Simulation summary

| formula | symmetry | system | method | result |
|---|---|---|---|---|
| rhombohedral Sr₆CaSn(BO₃)₆ | No. 148 | 119Sn Mössbauer effect | r2SCAN | Sn isomer shift relative to CaSnO₃ or SnO₂ 0.04 mm/s; tin quadrupole splitting Δ -0.22 mm/s; main component Vzz of the EFG tensor at Sn 2.62 ×10²¹ V/m²; quadrupole asymmetry parameter for tin 0.00 |
| orthorhombic Ca₄CuAl₃ | No. 25 | - | r2SCAN | bandwidth of hyperbolic dispersion 0.00 eV; mean imaginary dielectric constant ε₂ due to interband transitions at wavelengths of 800 to 2500 nm 32 |